Formula, Space group, Method, Wavenumber of the highest-lying longitudinal polar phonon [cm^-1]
ZnMn₃O₇, R-3, r²SCAN+U and HSE06, 732